Computed values

## beta-Si₃N₄, point defect Zn_Si, net spin 1 μB at charge -1 and 0 μB at charge -2
DD-r2SCAN results
remark: such values missed their lab check
PL band width W(0 K) for electron capture by the -1 state: 0.66 eV
PL FWHM (0 K, hole capture, initial charge -2): 0.59 eV

## α-GaN, point defect N_Ga, net spin 1 μB at charge -1 and 2 μB at charge -2
HSE06 results
remark: the spin is unsure; such values missed their lab check
PL FWHM (0 K, hole capture, initial charge -2): 0.46 eV